DFT results

* SiO2 in No. 72, -3.6% uniaxial strain along [100], other dimensions held: PBEsol+D3 theoretical band gap 5.80 eV; vs expt.: unstrained SiO2 (amorphous, fused silica): band gap 9.0 eV (298 K)
* K4SiGeSb4 in No. 23: r²SCAN mean electron effective mass 0.87 m_e
* Cd2SnPbSb4 in No. 82: MACE-MPA-0 (machine-learned potential) formation energy 0.02 eV/atom
* Sn8SSe3Te4 in No. 166: GAM formation energy -0.23 eV/atom
* LiHSe in Ama2: r2SCAN+D4 (remark: without LO-TO splitting) highest zone-center phonon frequency 2379 cm-1
* CuTlSe2 in I-42d: r²SCAN (remark: without LO-TO splitting) highest zone-center phonon frequency 191 cm-1
* Mo2AuC in No. 160: HSE06 formation energy 0.06 eV/atom
* Fr2Li3I5 in C2/m: r²SCAN hole mass (harmonic mean over directions) 0.989 m_e
* ZrAuPdAl in No. 216: LDA volume 16.7 Å³/atom
* S in P3221: HSE06+D3 (remark: doubtful: the cells may differ in a second way, such as a distortion that only some of them made, so their differences needn't come from the stated change) theoretical smallest direct gap 3.623 eV
* Mg2SiO4 in No. 122: r²SCAN static dielectric constant 9.3; vs expt.: Mg2SiO4 (forsterite, Pnma): static permittivity 6 (at 1 MHz, substrate ceramic)
* Al2In2SnO8 in No. 12: r²SCAN formation energy -2.38 eV/atom
* MgAl2Se4 in No. 166: r2SCAN+D3(BJ) formation energy -1.13 eV/atom
* GeSi3 in No. 187, -3% biaxial strain in the (0001) plane: PBEsol (remark: doubtful: the gap is so narrow that the bands may be crossed or inverted) theoretical band gap 0.13 eV
* GeF3 in Fm-3m: DD-RSH-CAM theoretical band gap 7.75 eV
* Ga5P2As3 in No. 5: r²SCAN density 4.862 g/cm³, mean distance to the nearest neighbour 2.391 Å, lattice constant a 12.47 Å, lattice constant b 5.579 Å, lattice constant c 8.818 Å, β of the conventional cell 135.0 °